DFT results

1. amorphous multicomponent oxide with In, Ga and Zn cations in a mole ratio of 4:2:3, O atom (bonded to 3 In and 1 Zn; 2.70 Å from the defect) at interstitial H (charge +1; as a hydroxyl; nearest metals Zn at 2.4 Å, In at 2.5 Å, Zn at 2.5 Å, In at 2.6 Å and In at 2.6 Å): HSE06 on r2SCAN geometries (remark: such values missed their lab check; a learned potential made the glass) ¹⁷O QCC (C_Q) 2.41 MHz
2. reduced-density amorphous InGaZnO4 (ρ = 5.53 g cm⁻³), O atom (bonded to 1 In, 2 Ga and 1 Zn; 3.08 Å from the defect) at an O vacancy holding one H (charge +1; as H on metal; the missing O was bonded to 2 In, 1 Ga and 1 Zn; nearest metals Ga at 1.8 Å, In at 2.2 Å, In at 2.6 Å, Zn at 3.6 Å and Zn at 3.7 Å): r2SCAN (remark: such values missed their lab check; a learned potential made the glass; includes a lasting rearrangement of the glass) ¹⁷O QCC (C_Q) -3.17 MHz, electric-field-gradient (EFG) asymmetry η 0.78